DFT results

Compound  Space group  Method  Lattice parameter a [Å]  Unit-cell edge length b [Å]  Lattice parameter c [Å]  Crystal density [g/cm3]  Mean nearest-neighbour distance [Å]  Minimum first-shell distance around Sr [Å]
Sr<sub>3</sub>ZrSn<sub>2</sub>O<sub>9</sub>  Cmmm  PBEsol  5.770  17.31  4.102  5.962  2.195  2.805